Calculated properties

At the phonons alone in PBEsol, at 300 K level, LaPdP in P63/mmc shows an electron MFP at 300 K of 11.4 nm.
According to phonons alone in PBEsol, at 300 K, Sc4SnCN2 in P3m1 has an electron MFP at 300 K of 13.8 nm.